Simulation summary

According to r²SCAN, CuZrSnS$_{4}$ (Imma) has an average Bader volume of Cu of 14.8 Å3, an average Bader volume of Zr of 12.7 Å3, an average Bader volume of Sn of 16.7 Å3 and an average Bader volume of S of 25.9 Å3.